DFT results

IrAuGe2 (Pmn21) / SCAN / formation energy from the elements -0.16 eV atom⁻¹